First-principles data

V2Ru3Si [P-3m1] was studied in DFT (r2SCAN), where its shear elastic modulus equals 130 GPa and its E equals 336 GPa.
The (11-1) surface of ScTeSe4 [C2/m] was studied in rev-vdW-DF2, where its work function equals 5.5 eV.
Within r2SCAN+rVV10, the (102) surface of SnHgCu2Te4 [I-4] is found to have a surface energy σ of 0.5 J/m2.
Mn3O4 [I41/amd] was studied in r2SCAN+U, where its formation energy per atom equals -2.1 eV atom⁻¹. When it is measured, the formation enthalpy is -1386.6 kJ/mol (298 K).
Pd6S [P-31c] was studied in r2SCAN+rVV10, where its bulk modulus B equals 166 GPa.
A B interstitial (B(i)) in Y4C7 [P21/c] was studied in DFT (r2SCAN), where its relaxation volume of one B interstitial equals 6.1 Å^3 and its ΔM_tot of the cell on adding one B atom equals 0.00 μ_B.
NiSi [Pmmn] was studied in DFT (r2SCAN), where its ωp,min over all directions equals 4.79 eV, its largest principal value of the plasma frequency tensor equals 5.40 eV, its unscreened plasma frequency along a equals 4.92 eV, its b-axis plasma energy ħω_p equals 4.79 eV, its plasma frequency along the c axis equals 5.40 eV and its square root of the Fermi-surface average of v_F² equals 6.60 10⁵ m/s.
Within DFT (r2SCAN), TiP-type HfP [P63/mmc] is found to have an average volume per atom of 18 Å^3/atom.